[HSE] LaAc3Fe4O12 (P42/nmc): density = 8.19 g/cm³